{"compound": "GaIrNiSrGe", "space_group": "P4/nmm", "method": "DFT-r2SCAN", "bulk modulus B_0 [GPa]": 114}
{"compound": "Mg4CaSe5", "space_group": "I4/m", "method": "DFT-r2SCAN", "bulk modulus B_0 [GPa]": 62}
{"compound": "KB3CN2", "space_group": "Amm2", "method": "DFT-r2SCAN", "bulk modulus B_0 [GPa]": 102}
{"compound": "Hf4Ir2Pd2Sn2SbAs", "space_group": "R3m", "method": "DFT-r2SCAN", "bulk modulus B_0 [GPa]": 151}